We ran r2SCAN on nitrogen substituting for oxygen near the interface of amorphous Al2O3 on amorphous InGa3Zn2O8 (mixed Ga/In coordination (2 Ga, 1 In), 1.1 Å inside a-InGa3Zn2O8 from interface 1) (remark: one site in one model; includes a wider rearrangement of the stack; not converged with the cell's size; an unsure charge correction; its depth differs with its charge; the same calculation in HSE06 missed its lab check) and found that its effective correlation energy U (charge +4) is 0.34 eV and its effective correlation energy U (charge +3) is 0.29 eV.